Computed values

With r2SCAN with half a core hole, we obtain for the O atom (of those within 4 Å) whose 1s level changes most at an O vacancy (charge +2) in low-density a-InGaZnO4 (ρ = 4.75 g/cm³) (remark: such values missed their lab check; a learned potential made the glass; some sites aren't minima in HSE06; some sites include a lasting rearrangement of the glass) a site-averaged oxygen K-edge X-ray absorption onset for the 3 atoms bound to 3 indium and 1 zinc (taken at 0.25 Mb after 1 eV broadening and calibration to the experimental peak of ZnO) of 530.78 eV, a site-averaged oxygen K-edge X-ray absorption onset for the 6 atoms bound to 1 indium and 2 gallium (taken at 0.25 Mb after 1 eV broadening and calibration to the experimental peak of ZnO) of 531.94 eV, an O K-edge onset for O bonded to 1 In + 1 Ga + 1 Zn (σ = 0.25 Mb, 1 eV broadening, calibrated to expt. ZnO peak, avg. of 5 sites) of 531.95 eV, a centre of gravity of the oxygen K-edge absorption spectrum over 528–548 eV, with 1 eV broadening and calibration to the measured peak of ZnO, averaged across 36 sites of 538.73 eV, a center of gravity of the O K-edge absorption spectrum between 528 and 548 eV (broadened by 1 eV, calibrated against the measured peak of ZnO, lowest of 36 sites) of 538.13 eV and a center of gravity of the O K-edge absorption spectrum between 528 and 548 eV (broadened by 1 eV, calibrated against the measured peak of ZnO, highest of 36 sites) of 539.35 eV.
With LAK with a full core hole on r2SCAN geometries, we obtain for an O atom (neighbours Ga at 1.86 Å (which has 4 O), In at 2.09 Å (5 O), In at 2.12 Å (6 O)) in In-Ga-O in the amorphous phase (In:Ga at. ratio 1:1) (pristine structure from quench run 8, 1 eV line broadening, absolute energy scale set by the measured peak of ZnO) (remark: such values missed their lab check; a learned potential made the glass) an O K-edge absorption onset at a cross section of 0.25 Mb of 532.07 eV, a spectral centroid Ec of the oxygen K-edge absorption in the range 528 to 548 eV of 538.59 eV, a position of the 1st of 4 absorption peaks at the O K edge of 533.8 eV, an O K-edge absorption peak energy (2nd of 4 peaks) of 538.1 eV, an E_peak (O K-edge absorption, peak 3 of 4) of 543.2 eV and an energy position of peak 4 of 4 in the O K-edge X-ray absorption near-edge structure of 547.3 eV.
With LAK with a full core hole on r2SCAN geometries, we obtain for an O atom (neighbours Ga at 1.83 Å (which has 4 O), Ga at 1.92 Å (5 O), In at 2.12 Å (6 O); 3.65 Å from the defect) at an O vacancy (charge 0; the missing O was bonded to 1 In and 2 Ga; nearest metals In at 1.2 Å, Ga at 1.6 Å, Ga at 3.2 Å, Ga at 3.3 Å and Ga at 3.4 Å) in amorphous phase of In-Ga-Zn-O with 1:4:1 cation stoichiometry (convolved with a 1 eV broadening function, energies calibrated on the observed peak of ZnO) (remark: such values missed their lab check; a learned potential made the glass; includes a lasting rearrangement of the glass) an O K-edge absorption onset at a cross section of 0.25 Mb of 531.90 eV, a spectral centroid Ec of the oxygen K-edge absorption in the range 528 to 548 eV of 538.97 eV, a position of the 1st of 2 absorption peaks at the O K edge of 533.9 eV and an O K-edge absorption peak energy (2nd of 2 peaks) of 540.9 eV.
With LAK with a full core hole on r2SCAN geometries, we obtain for an O atom (of a hydroxyl; neighbours Ga at 1.97 Å (which has 5 O), Ga at 1.99 Å (5 O), Zn at 2.37 Å (5 O); H at 0.990 Å; 0.99 Å from the defect) at interstitial H (charge +1; as a hydroxyl; nearest metals Ga at 2.3 Å, Ga at 2.5 Å, Ga at 2.5 Å, In at 2.6 Å and Zn at 3.0 Å) in amorphous phase of In-Ga-Zn-O with 2:2:1 cation stoichiometry (convolved with a 1 eV broadening function, energies calibrated on the observed peak of ZnO) (remark: such values missed their lab check; a learned potential made the glass) an O K-edge absorption onset at a cross section of 0.25 Mb of 534.31 eV, a spectral centroid Ec of the oxygen K-edge absorption in the range 528 to 548 eV of 539.93 eV, a position of the 1st of 2 absorption peaks at the O K edge of 536.8 eV and an O K-edge absorption peak energy (2nd of 2 peaks) of 546.6 eV.